{"compound": "Ni4FeGd", "space_group": "Cmmm, #65", "method": "DFT-r2SCAN", "elastic shear modulus [GPa]": 73, "tensile modulus [GPa]": 188}
{"compound": "FePdPtTiO6", "space_group": "Cccm", "system": "double counting: following, bands: pbesol, kelvin: 600, wavelength: 633", "method": "PBEsol+DMFT at 600 K with no U on the anions, paramagnetic, from the conductivity under 0.5 eV", "remark": "as a metal, which may be false", "plasma energy from the DMFT conductivity integrated up to 0.5 eV [eV]": 0.75}
{"compound": "SnGa2ZnP4", "space_group": "I-4, #82", "method": "r2SCANh, of the electrons alone, at long wavelengths", "birefringence": 0.002, "refractive index n": 3.049}
{"compound": "NbBa2SbO6", "space_group": "R3, #146", "method": "DFT-r2SCAN", "compression modulus [GPa]": 55}
{"compound": "Al3CuAs2Te2", "space_group": "P-4m2, #115", "system": "temperature: 300", "method": "DFT-r2SCAN", "r2SCAN Boltzmann-transport lattice thermal conductivity κl along the best-conducting direction at 300 K [W/(m K)]": 17.26, "average LTC at 300 K excluding isotope scattering, from r2SCAN Boltzmann transport calculations [W/(m K)]": 14.66, "four-phonon scattering fraction for heat-carrying modes at 300 K from the Boltzmann transport equation with r2SCAN [%]": 15.7, "mean free path above which phonons carry half of the heat at 300 K (Boltzmann transport, r²SCAN) [nm]": 90.1, "aa component of the lattice thermal conductivity tensor at 300 K (BTE with r2SCAN force constants) [W/(m K)]": 17.26, "r2SCAN lattice thermal conductivity κL in the b direction at 300 K from the phonon Boltzmann equation [W/(m K)]": 17.26}
{"compound": "AlPt2Sr", "space_group": "R-3m, #166", "method": "DFT-PBEsol", "mean atomic volume [Å³ per atom]": 21.5}
{"compound": "Au2NaK2", "space_group": "P42/mnm, #136", "method": "DFT-r2SCAN", "magnetic moment per atom [μ_B/atom]": 0.00}
{"compound": "TiHfZn2N4", "space_group": "Pmn21, #31", "method": "DFT-r2SCAN", "ΔEf [eV per atom]": -1.09}